Simulation summary

Formula; System; Theory; Remark; Result
amorphous SiO2 with 4.1 OH per nm²; "reaction Ru(tmm)(CO)3 → Ru(tmm)(CO)2* + CO (Ru(tmm)(CO)3 = tricarbonyl(trimethylenemethane)ruthenium) at a full inhibitor layer of pivalic acid (bound by tBuCOOH + OH* → C5H9O2* + H2O; 2.8 per nm²), 1.45 nm² cell"; ωB97M-V//r²SCAN+rVV10; "not checked against measurements; one patch of a glass that a learned potential made; the slab has a lower form"; "ΔE‡ relative to the separated reactants 1.58 eV; ETS − EIS, with the adsorbed state as initial state (IS) 2.31 eV; ETS(inhibited) − ETS(uninhibited), each at its best site 0.74 eV; ΔEr for forming the adsorbed products from the non-interacting reactants 1.25 eV; reaction energy from the separated reactants to the separated products 1.21 eV"
amorphous Si3N4 film surface with NH2 and NH site densities of 4.3 and 4.3 nm⁻², respectively; "reaction [C5H7O2]* + Mo(NtBu)2(NMe2)2 → NMe2* + [C5H7O2]Mo(NtBu)2(NMe2) (Mo(NtBu)2(NMe2)2 = bis(tert-butylimido)bis(dimethylamido)molybdenum) at a full inhibitor layer of acetylacetone (enol) (bound by Hacac + NH2* → C5H7O2* + NH3; 3.4 per nm²), less one molecule per cell,, slab cell with a surface area of 1.16 nm²"; r²SCAN+rVV10; "not checked against measurements; from a constrained structure, not a true saddle; its edge-sharing tetrahedra may be unusually reactive; one patch of a glass that a learned potential made; the slab has a lower form"; ΔE‡ relative to the separated reactants 3.56 eV
clean (0001) surface of ruthenium; "reaction Hf(OtBu)4 → C16H35HfO4* + H* (by C-H scission; Hf(OtBu)4 = tetrakis(tert-butoxo)hafnium) at a full inhibitor layer of acetylacetone (enol) (bound by Hacac → C5H7O2* + ½ H2; 2.5 per nm²), slab cell with a surface area of 1.57 nm²"; r²SCAN+rVV10; "not checked against measurements; the inhibitors move aside, over an unknown barrier"; "ΔE‡ relative to the separated reactants 0.83 eV; ETS − EIS, with the adsorbed state as initial state (IS) 2.04 eV; ETS(inhibited) − ETS(uninhibited), each at its best site 3.15 eV; ΔEr for forming the adsorbed products from the non-interacting reactants 0.52 eV"
clean (110) surface of molybdenum; "reaction HfCl4 → HfCl4* (between the inhibitors) at a full inhibitor layer of (dimethylamino)trimethylsilane (bound by SiMe3(NMe2) → SiC5H14N* + ½ H2; 2.0 per nm²), slab cell with a surface area of 1.54 nm²"; optB88-vdW//r²SCAN+rVV10; "not checked against measurements; the inhibitors move aside, over an unknown barrier; the top may be a constrained point on the way into the layer"; "ΔE‡ relative to the separated reactants -0.29 eV; ETS − EIS, with the adsorbed state as initial state (IS) 0.26 eV"
a-HfO2 (6.7 OH/nm²); "reaction [C4H9O3P]H* + MoO2Cl2 → [C4H9O3P]MoOCl2(OH)* at a full inhibitor layer of butylphosphonic acid (bound by BuPO3H2 + OH* → PC4H10O3* + H2O; 3.3 per nm²), less one molecule per cell,, slab cell with a surface area of 1.19 nm²"; r²SCAN+rVV10; "not checked against measurements; one patch of a glass that a learned potential made"; "ΔE‡ relative to the separated reactants 0.30 eV; ETS − EIS, with the adsorbed state as initial state (IS) 1.40 eV; ΔEr for forming the adsorbed products from the non-interacting reactants -0.92 eV"
clean (110) surface of tungsten; "reaction [C4H7O]* + Hf(MeCp)2Me(OMe) → Me* + [C4H7O]Hf(MeCp)2(OMe)* (Hf(MeCp)2Me(OMe) = methoxo(methyl)bis(methylcyclopentadienyl)hafnium) at a full inhibitor layer of butanal (bound by butanal → C4H7O* + ½ H2; 4.0 per nm²), slab cell with a surface area of 1.48 nm²"; rev-vdW-DF2//r²SCAN+rVV10; "not checked against measurements; from a constrained structure, not a true saddle"; "ΔE‡ relative to the separated reactants 2.09 eV; ETS − EIS, with the adsorbed state as initial state (IS) 2.71 eV"
amorphous WO3 with 4.1 OH/nm² (model of the native oxide on W); "reaction [C5H13O2Si]* + Ru(tmm)(CO)3 → [C5H13O2Si]Ru(tmm)(CO)2* + CO (Ru(tmm)(CO)3 = tricarbonyl(trimethylenemethane)ruthenium) at a full inhibitor layer of trimethoxy(propyl)silane (bound by Si(nPr)(OMe)3 + H* → SiC5H13O2* + CH4O; 2.0 per nm²), less one molecule per cell,, slab cell with a surface area of 1.46 nm²"; optB88-vdW//r²SCAN+rVV10; "not checked against measurements; an unconfirmed saddle; one patch of a glass that a learned potential made"; "ΔE‡ relative to the separated reactants 0.92 eV; ETS − EIS, with the adsorbed state as initial state (IS) 1.98 eV"
clean (111) surface of copper; "reaction HfCp(NMe2)3 → Hf(C5H5)(NMe2)2* + NMe2* (HfCp(NMe2)3 = (cyclopentadienyl)tris(dimethylamido)hafnium) at a full inhibitor layer of ethanol (bound by EtOH → C2H5O* + ½ H2; 4.7 per nm²), slab cell with a surface area of 1.48 nm²"; optB88-vdW//r²SCAN+rVV10; "not checked against measurements; a surface atom is drawn up, over an unknown barrier; an unconfirmed saddle; includes a rearrangement of the surface; the inhibitors move aside, over an unknown barrier"; "ΔE‡ relative to the separated reactants 0.34 eV; ETS − EIS, with the adsorbed state as initial state (IS) 1.12 eV; ETS(inhibited) − ETS(uninhibited), each at its best site 0.73 eV"
amorphous Al2O3 with 7.2 OH per nm²; "reaction [C2H5S]* + MoO2Cl2 → Cl* + [C2H5S]MoO2Cl at a full inhibitor layer of ethanethiol (bound by EtSH + OH* → C2H5S* + H2O; 4.5 per nm²), 1.11 nm² cell"; r²SCAN+rVV10; "not checked against measurements; one patch of a glass that a learned potential made; the slab has a lower form"; "ΔE‡ relative to the separated reactants -0.47 eV; ETS − EIS, with the adsorbed state as initial state (IS) 0.53 eV; ΔEr for forming the adsorbed products from the non-interacting reactants -1.13 eV; reaction energy from the separated reactants to the separated products -0.24 eV"
bare TiN(100); "reaction [C6H18NSi2]* + Ru(EtCp)2 → EtCp* + [C6H18NSi2]Ru(EtCp)* (Ru(EtCp)2 = bis(ethylcyclopentadienyl)ruthenium) at a full inhibitor layer of hexamethyldisilazane (bound by SiMe3(NHSiMe3) → Si2C6H18N* + ½ H2; 1.7 per nm²), less one molecule per cell,, 1.78 nm² cell"; rev-vdW-DF2//r²SCAN+rVV10; "not checked against measurements; from a constrained structure, not a true saddle; its electronic state is in doubt"; "ΔE‡ relative to the separated reactants 2.34 eV; ETS − EIS, with the adsorbed state as initial state (IS) 3.49 eV"
amorphous MoO3 with 4.1 OH/nm² (model of the native oxide on Mo); reaction O-H* + Ru(chd)(CO)3 → O-Ru(CO)3(chd·H)* (Ru(chd)(CO)3 = tricarbonyl(1,3-cyclohexadiene)ruthenium), slab cell with a surface area of 1.46 nm²; optB88-vdW//r²SCAN+rVV10; "r2SCAN+rVV10 missed its lab check on barriers; one patch of a glass that a learned potential made"; ΔE‡ relative to the separated reactants -0.15 eV